First-principles data

r²SCAN predicts that Ba2YB18 (space group P4/mmm) has an average volume of barium atoms by Bader partitioning of 21.5 Å3, an average volume of yttrium atoms by Bader partitioning of 15.6 Å3 and an average volume of boron atoms by Bader partitioning of 9.1 Å3.

r²SCAN predicts that MgRh3 (space group Imm2) has an E_form of -0.3 eV per atom.